DFT results

180° domain wall on (100) in ferroelectric orthorhombic Pca2_1 Hf0.5Zr0.5O2 with Al substituted for Hf at the wall, with the tetragonal pattern reversed and the polar layers in register, cations ordered in planes that alternate along c, charge -1, defect at (0, 0, 0) of the non-polar parent's cell, one defect per 51 Å² of wall
functional: r2SCAN+rVV10
shortest Al bond length at the most stable site at the domain wall: 1.83 Å
q_Bader(Al) at the most stable domain-wall site: 2.59 e
minimum Al bond length in the lower-energy domain: 1.89 Å
net Bader charge of Al in the lower-energy domain: 2.59 e

Al in place of Hf at the 180° domain wall on (010) in polar orthorhombic (Pca21) HfO2, with the tetragonal pattern kept and the polar layers in register, charge -1, defect at (0, 0, 0) of the non-polar parent's cell, one defect per 53 Å² of wall
functional: r2SCAN+rVV10
shortest Al bond length at the most stable site at the domain wall: 1.89 Å
q_Bader(Al) at the most stable domain-wall site: 2.60 e
minimum Al bond length in the lower-energy domain: 1.84 Å
net Bader charge of Al in the lower-energy domain: 2.59 e